r2SCAN+rVV10 predicts that a shorted capacitor of wurtzite Al0.67Sc0.33N (0001) between Ni(111) electrodes (8 cation planes thick, ordered alloy with zigzag chains of the rarer cation, fcc Ni strained to fit the film, abrupt single-domain model) (remark: not checked against measurements) has a lower principal misfit strain in the electrode fitted to the film (+ tensile, − compressive) of -0.5 % and a maximum principal strain of the electrode matched to the film (tensile positive) of 0.0 %.
r2SCAN+rVV10 gives a TaN(111)/t-HfO$_{2}$(100)/TaN(111) capacitor (P42/nmc film, Ta-terminated electrodes) under short-circuit boundary conditions (8 cation planes, same lattice as the polar phase, pseudocubic indices, fourfold axis parallel to the film plane along the polar phase's long axis, rock-salt TaN electrodes strained onto the film, abrupt monodomain) (remark: not checked against measurements) a lower principal misfit strain in the electrode fitted to the film (+ tensile, − compressive) of -3.1 % and a maximum principal strain of the electrode matched to the film (tensile positive) of -2.8 %.
r2SCAN+rVV10 predicts that a tetragonal KNbO$_{3}$(001) thin film (space group P4mm) with iridium (001) top and bottom electrodes shorted together (16 cation planes thick, ending in NbO$_{2}$ below and KO above, fcc Ir strained to fit the film, abrupt single-domain model) (remark: not checked against measurements) has a lower principal misfit strain in the electrode fitted to the film (+ tensile, − compressive) of 3.2 % and a maximum principal strain of the electrode matched to the film (tensile positive) of 3.2 %.
r2SCAN+rVV10 gives an MFM capacitor at V = 0 (film: Pca21 Hf$_{0.5}$Zr$_{0.5}$O$_{2}$ (001), both electrodes: Ag (110)) (8 cation layers thick, ordered alloy, fcc Ag strained to match the film, abrupt interfaces, single domain, polarization relative to cubic fluorite) (remark: not checked against measurements) a lower principal misfit strain in the electrode fitted to the film (+ tensile, − compressive) of 4.9 % and a maximum principal strain of the electrode matched to the film (tensile positive) of 6.8 %.
r2SCAN+rVV10 gives a shorted capacitor of polar (Pca21) Hf0.5Zr0.5O2 (001) between N-ended ZrN(111) electrodes (8 cation planes thick, ordered alloy, rock-salt ZrN strained to fit the film, abrupt single-domain model, polarization counted from cubic fluorite) (remark: not checked against measurements) a lower principal misfit strain in the electrode fitted to the film (+ tensile, − compressive) of -6.7 % and a maximum principal strain of the electrode matched to the film (tensile positive) of -6.4 %.
r2SCAN+rVV10 predicts that a shorted capacitor of monoclinic (P21/c) HfO2 (001) between Pt(110) electrodes (8 cation planes thick, clamped to the polar phase's lattice, twofold axis a along the polar phase's long axis, fcc Pt strained to fit the film, abrupt single-domain model) (remark: not checked against measurements) has a lower principal misfit strain in the electrode fitted to the film (+ tensile, − compressive) of -6.2 % and a maximum principal strain of the electrode matched to the film (tensile positive) of -4.5 %.
r2SCAN+rVV10 predicts that a w-Al$_{0.67}$Sc$_{0.33}$N(0001) parallel-plate capacitor (VN(001) plates, shorted, V = 0) (film thickness 8 cation planes, less abundant cation ordered in zigzag chains, rock-salt-structured VN strained in-plane to match the film, atomically sharp interfaces, single-domain state) (remark: not checked against measurements) has a lower principal misfit strain in the electrode fitted to the film (+ tensile, − compressive) of -2.7 % and a maximum principal strain of the electrode matched to the film (tensile positive) of 1.6 %.